First-principles data

Compound & Space group & Case & Method & Remark & Seebeck coefficient S at room temperature and doping concentration 1e+18 cm⁻³ [μV K⁻¹] & Seebeck coefficient S at room temperature and doping concentration 1e+19 cm⁻³ [μV K⁻¹] & Seebeck coefficient S at room temperature and doping concentration 1e+20 cm⁻³ [μV K⁻¹] & Seebeck coefficient S at room temperature and doping concentration 1e+21 cm⁻³ [μV K⁻¹] \\
\hline
Ag₂CdSiTeS₃ & Cm & p-type carriers & r2SCAN + SOC & The undoped crystal's own electrons and holes change the coefficient by 10 μV/K or more up to 10¹⁸ per cm³ at 900 K, and the second set's often at heavier doping and lower temperature too. Those values hang on the gap, and on giving electrons and holes the same relaxation time. r2SCAN usually makes a gap too narrow. HSE06 gives these bands a gap of 1.49 eV & 571 & 374 & 189 & 54 \\
Zr₂Ru₃Sb₂ & R3m & p-type carriers & r2SCAN + SOC & The undoped crystal's own electrons and holes change the coefficient by 10 μV/K or more up to 10¹⁸ per cm³ at 600 K and up to 10¹⁹ at 900 K, and the second set's often at heavier doping and lower temperature too. Those values hang on the gap, and on giving electrons and holes the same relaxation time. HSE06 gives these bands a gap of 1.15 eV & 452 & 261 & 113 & 36 \\
Mg₂InSbO₆ & R3 & p-type carriers & r2SCAN + SOC & - & 797 & 598 & 400 & 204 \\
BaTeS₃ & Pnma & electrons as charge carriers & r2SCAN + SOC & - & -597 & -399 & -204 & -46 \\